We ran r²SCAN+rVV10 on EtNH2 adsorbed on bare TiN(100) (molecularly adsorbed at 0.86 per nm²) (remark: this method missed its lab check) and found that its adsorption energy E_ads (negative = exothermic) is -1.15 eV.